Calculated properties

Formula, Space group, System, Method, Remark, Result
LaCo3O6, #63, -, r²SCAN, -, shear modulus 75 GPa; Young's modulus 194 GPa
Ba7LaSi16, #164, -, r2SCAN+rVV10, -, volume 24.7 Å³ per atom
Bi2MnHfO6(10-11) slab, #146, -, r2SCAN+U, may be polar, surface energy 0.89 J/m²
SiAsTe3, #160, -, r²SCAN, -, shear modulus 12 GPa; Young's modulus 31 GPa
LiY2O3, Immm, -, r²SCAN, -, bulk modulus 156 GPa
ScTi4N5, #71, -, "phonons alone in r2SCAN, at 300 K", -, "mean free path of electrons at 300 K in r2SCAN, with any correction for spin-orbit coupling 3.9 nm; phonon-limited resistivity at 300 K 24.12 μΩ cm"
Cs2Ag2ZrTe4, #132, temperature: 300, "Boltzmann equation in PET-MAD, on a structure that the potential relaxed and DFT didn't", -, "mean lattice thermal conductivity at 300 K by the Boltzmann equation in a learned potential 0.61 W/(m K); lattice thermal conductivity in its best direction at 300 K by the Boltzmann equation in a learned potential 0.69 W/(m K); lattice thermal conductivity in its worst direction at 300 K by the Boltzmann equation in a learned potential 0.45 W/(m K); ratio of the best direction's lattice thermal conductivity to the worst's at 300 K by the Boltzmann equation in a learned potential 1.54; mean lattice thermal conductivity with one isotope of each element at 300 K by the Boltzmann equation in a learned potential 0.63 W/(m K); mean width of the phonons, as a share of their frequency, at 300 K by the Boltzmann equation in a learned potential 3.61 %"
ScAl(BO3)2, #148, "temperature: 300, grain: 20", GGA-PBEsol, -, lattice thermal conductivity in its best direction at 300 K by the Boltzmann equation in PBEsol 19.76 W/(m K); mean lattice thermal conductivity with one isotope of each element at 300 K by the Boltzmann equation in PBEsol 18.95 W/(m K); share of the heat-carrying phonons' scattering that is by four-phonon collisions at 300 K by the Boltzmann equation in PBEsol 3.0 %; free path beyond which half of the heat is carried at 300 K by the Boltzmann equation in PBEsol 40.4 nm; lattice thermal conductivity along a at 300 K by the Boltzmann equation in PBEsol 19.76 W/(m K); lattice thermal conductivity along b at 300 K by the Boltzmann equation in PBEsol 19.76 W/(m K)
monoclinic bismuth titanate, -, -, r²SCAN, -, energy of formation -2.29 eV per atom
SrMn(CO3)2, R-3, -, r2SCAN+U, -, shear modulus 30 GPa; Young's modulus 81 GPa
Ti4TaN5, #12, -, r²SCAN, -, energy of formation -1.77 eV per atom
MgAl2SiAs4, #31, -, r²SCAN, -, density 3.64 g/cm³; energy above competing phases 9 meV/atom; cohesive energy 3.65 eV/atom